Simulation summary

Task: estimate the PET-OMAD-S (machine-learned potential) result for Al5As4Sb in I-4m2.
Answer: heat of formation -0.35 eV per atom

Q: What does r2SCAN give for PbCdSnS3 in P3m1?
A: The directionally averaged hole effective mass (harmonic mean) is 0.455 m_0.